When monoclinic PbSnAu4K4 (#5) is calculated with PBEsol, the computed energy gap is 0.00 eV.
We ran PBEsol on rhombohedral Cu3LiNaKP2 (#160) and found that its bulk elastic modulus is 37 GPa.
When Cu6Hf2TiAs6 (P-31m) is calculated with HSE06 (remark: doubtful: it includes the strain energy of another functional's geometry), the heat of formation is -0.51 eV atom⁻¹.
When tetragonal TiRu4W3 (#139) is calculated with HISS, the lowest optical phonon frequency at Γ (imaginary shown as negative) is 76.15 1/cm.
Measurements on Ga0.6In0.4As (alloy, F-43m) find a band gap of 0.9 eV (polycrystal, direct, n-type, extrapolated to 0 K, optical absorption). When orthorhombic Ga3In2As5 (#44) (+3% biaxial strain parallel to (001), zero out-of-plane strain) is calculated with revPBE0, the computed direct band gap is 0.838 eV.
When Cs3Rb2CuSbP (R3m) is calculated with HSE06, the average volume per atom is 39.4 Å^3/atom.
We ran BEEF-vdW on tetragonal SnAl2BaO6 (#123) and found that its average volume per atom is 11.2 Å^3/atom.
When tetragonal CSe2 (#136) is calculated with PBEsol+D3, the average volume per atom is 27.8 Å^3/atom.
We ran PET-MAD-S 1.6 (machine-learned potential) on rhombohedral InCaAsS (#160) and found that its average volume per atom is 30.0 Å^3/atom.
When CaZnSi (P63/mmc) (-1.5% biaxial strain in the (0001) plane) is calculated with optPBE-vdW, the computed energy gap is 0.00 eV.
When tetragonal Cu2CaGeSe4 (#82) is calculated with PBEsol (remark: doubtful: the gap is so narrow that the bands may be inverted), the directional harmonic mean hole mass ⟨1/m_h*⟩⁻¹ is 0.222 m₀.
We ran LDA on tetragonal Co4SrBaP8 (#123) ((001) plane strained biaxially by +1%) and found that its average volume per atom is 16.5 Å^3/atom.